{"compound": "substitutional Ta on the Cu sublattice at the (211) twin boundary of θ-CuAl₂", "system": "2.71 solute atoms per nm²", "method": "r2SCAN meta-GGA", "remark": "may include another fault beside the boundary; a lower, rearranged form isn't counted; the solute changed the boundary's structure", "shortest Ta-Al contact [Å]": 2.46, "shortest Ta-Cu contact [Å]": 2.54, "segregation-induced normal expansion of the grain boundary, relative to the undecorated boundary [Å]": 0.06}